Calculated properties

Crystal; Symmetry; Case; Functional; Remark; Conduction-band effective mass [m0]
LaO4Ta; I41/a; 20 GPa; DFT (r2SCAN); -; 1.73
Ba3In4O9; R32; -; DFT (r2SCAN); -; 0.28
Al6SSe5; P3m1; biaxially strained by -3% in the (0001) plane; HSE06+D3; doubtful; 0.54
Se4SnZn3; I-42m; -; DFT (r2SCAN); -; 0.35
urea phase I (CH4N2O); -; -; HSE06+D3; -; 0.78
MgPb2I6; C2/m; -; rev-vdW-DF2; -; 0.44
C27H20OSe2; P-1; -; vdW-DF3-opt1; -; 3.97
BeCu2S4Zr; I-42m; -; DFT (r2SCAN); -; 1.13
C4F6; R-3m; -; PBEsol+D3(BJ); doubtful; 8.12
AuInGeSe2S2; C2; -1.6% uniaxial strain along [100]; mTASK; -; 0.22
Cl2OS; P21/c; 1 GPa; rev-vdW-DF2; doubtful; 2.21
GaHg2LiSe4; I-4; -; hybrid DFT (HSE06); -; 0.14
Ga2InSe2Te; -; two-dimensional crystal, uniaxially strained in-plane by +3%, normal to a shortest lattice vector, remaining dimensions unchanged; DFT-PBEsol; -; 0.15
Li3NbO8; I-42m; -; hybrid DFT (HSE06); -; 2.22
Cu2S4TiZn; I-4; -; HSE12s; -; 0.76
Ag2Br2HgI2; P1; -; DFT (LDA); -; 0.17
C6H3F3; C2/c; at 1 GPa; HSE06+D3; -; 2.70
Ba2GaO3Br; P4/nmm; -; hybrid DFT (HSE06); -; 0.37
AuCuK2Te2; C2/m; -; DFT (r2SCAN); -; 0.35
AlAsSSi; P3m1; biaxially strained by +1% in the (0001) plane; HSE06+D3; -; 0.56
Mg4RbSb3; P4/mmm; -; AM05; -; 0.37
BeCdPb2S4; P3m1; same cell size and shape as Pb2CdBeSe4; MVS; -; 1.08
Hg2MgSe3; Cc; -; WC; doubtful: the gap is so narrow that the bands may be inverted; 0.03
ilmenite-type NiO3Ti; -; -; DFT-PBEsol; -; 2.44